Computed values

## HfZr4C2N3 in Cm
PET-MAD-S 1.6 (machine-learned potential) results
remark: without LO-TO splitting
highest-frequency Γ mode without LO–TO splitting: 581 cm-1

## YSc$_{2}$N$_{3}$ in P$\bar{3}$m1
DFT-r2SCAN results
remark: without LO-TO splitting
highest-frequency Γ mode without LO–TO splitting: 634 cm-1

## LiCaSnNbO$_{6}$ in F$\bar{4}$3m
MACE-MPA-0 (machine-learned potential) results
remark: without LO-TO splitting
highest-frequency Γ mode without LO–TO splitting: 857 cm-1

## GaAlP2 in R3m, +2.4% biaxial strain in the (0001) plane
DFT-PBEsol results
remark: without LO-TO splitting
highest-frequency Γ mode without LO–TO splitting: 420 cm-1

## Cd4SSeTe2 in Pm, +3% biaxial strain in the (001) plane, other dimensions held
PET-OMat-S (machine-learned potential) results
remark: without LO-TO splitting
highest-frequency Γ mode without LO–TO splitting: 217 cm-1

## Hf$_{2}$GeSiS$_{2}$ in P$\bar{4}$m2
DFT-PBEsol results
remark: without LO-TO splitting
highest-frequency Γ mode without LO–TO splitting: 329 cm-1

## AlB5N4As2 in Cm
PET-OMAD-S (machine-learned potential) results
remark: without LO-TO splitting
highest-frequency Γ mode without LO–TO splitting: 1449 cm-1

## CaMg$_{2}$Bi$_{2}$ in P$\bar{3}$m1, uniaxially strained by +1% along [1$\bar{1}$00], zero transverse strain
DFT-r2SCAN results
remark: without LO-TO splitting
highest-frequency Γ mode without LO–TO splitting: 239 cm-1

## SrAl$_{2}$TiO$_{6}$ in R32
DFT-PBEsol results
remark: without LO-TO splitting
highest-frequency Γ mode without LO–TO splitting: 821 cm-1

## Ge$_{5}$C$_{7}$ in Cm
PET-MAD-S 1.6 (machine-learned potential) results
remark: without LO-TO splitting
highest-frequency Γ mode without LO–TO splitting: 1123 cm-1

## InGaS$_{2}$ in R3m, (0001) plane strained biaxially by +2%, remaining dimensions unchanged
MACE-MPA-0+D3(BJ) (machine-learned potential) results
remark: without LO-TO splitting
highest-frequency Γ mode without LO–TO splitting: 307 cm-1

## InTe (indium monotelluride) in P6$_{3}$/mmc, (0001) plane strained biaxially by -3.6%, remaining dimensions unchanged
PBE+D3(BJ) results
remark: without LO-TO splitting
highest-frequency Γ mode without LO–TO splitting: 216 cm-1

## Fe$_{4}$Co$_{3}$Pd in P4/mmm
PET-OMat-S (machine-learned potential) results
remark: without LO-TO splitting
highest-frequency Γ mode without LO–TO splitting: 277 cm-1

## ZnSiN$_{2}$ (zinc silicon nitride) in P3m1, +0.8% strain applied along the [1$\bar{1}$00] axis
DFT-PBEsol results
remark: without LO-TO splitting
highest-frequency Γ mode without LO–TO splitting: 996 cm-1

## WZrTi$_{2}$Si$_{8}$ in Amm2
PET-MAD-S 1.6 (machine-learned potential) results
remark: without LO-TO splitting
highest-frequency Γ mode without LO–TO splitting: 459 cm-1

## PtNi3GeSi3 in Pm
MACE-MPA-0 (machine-learned potential) results
remark: without LO-TO splitting
highest-frequency Γ mode without LO–TO splitting: 375 cm-1

## WMo$_{2}$Si$_{6}$ in C222, -1% strain applied along the [100] axis
DFT-PBEsol results
remark: without LO-TO splitting
highest-frequency Γ mode without LO–TO splitting: 422 cm-1

## FeCoPt in P3m1
EAM (force field) results
remark: without LO-TO splitting
highest-frequency Γ mode without LO–TO splitting: 274 cm-1

## GaAlN$_{2}$ in P3m1, (0001) plane strained biaxially by +2%, remaining dimensions unchanged
PET-OMat-S (machine-learned potential) results
remark: without LO-TO splitting
highest-frequency Γ mode without LO–TO splitting: 660 cm-1

## PbAs$_{2}$Ta$_{2}$O$_{9}$ in I4/mmm
MACE-MPA-0 (machine-learned potential) results
remark: without LO-TO splitting
highest-frequency Γ mode without LO–TO splitting: 884 cm-1

## SnSi$_{7}$ in Pm, (100) plane strained biaxially by +1.5%, remaining dimensions unchanged
DFT-PBE results
remark: without LO-TO splitting
highest-frequency Γ mode without LO–TO splitting: 473 cm-1

## HgZnTe$_{2}$ in P$\bar{4}$m2
PET-OMat-S+D3(BJ) (machine-learned potential) results
remark: without LO-TO splitting
highest-frequency Γ mode without LO–TO splitting: 174 cm-1

## PbSi$_{5}$C$_{3}$Ge$_{3}$ in Cm
SevenNet-0 (machine-learned potential) results
remark: without LO-TO splitting
highest-frequency Γ mode without LO–TO splitting: 768 cm-1

## TiPdGe in P4/nmm
PET-OMAD-S (machine-learned potential) results
remark: without LO-TO splitting
highest-frequency Γ mode without LO–TO splitting: 333 cm-1

## NbTaC2 in R-3m
vdW-DF-cx results
remark: without LO-TO splitting
highest-frequency Γ mode without LO–TO splitting: 675 cm-1

## NaCuSe in P4/nmm, (110) biaxial strain, ε = +2.4%
PET-MAD-S 1.6+D3(BJ) (machine-learned potential) results
remark: without LO-TO splitting
highest-frequency Γ mode without LO–TO splitting: 211 cm-1

## Zn2SeS in P-4m2, +2% biaxial strain in the (001) plane
Stillinger-Weber (force field) results
remark: without LO-TO splitting
highest-frequency Γ mode without LO–TO splitting: 432 cm-1

## MoRu in P-6m2
DFT-PBEsol results
remark: without LO-TO splitting
highest-frequency Γ mode without LO–TO splitting: 160 cm-1

## CrReO$_{6}$ in P4mm
PET-OMAD-S (machine-learned potential) results
remark: without LO-TO splitting
highest-frequency Γ mode without LO–TO splitting: 929 cm-1

## InGaPSb in Pmm2
DFT-PBEsol results
remark: without LO-TO splitting
highest-frequency Γ mode without LO–TO splitting: 299 cm-1

## TaSiC$_{2}$ in P3m1
PET-OMat-S (machine-learned potential) results
remark: without LO-TO splitting
highest-frequency Γ mode without LO–TO splitting: 771 cm-1

## InBPAs in R3m
DFT-PBEsol results
remark: without LO-TO splitting
highest-frequency Γ mode without LO–TO splitting: 707 cm-1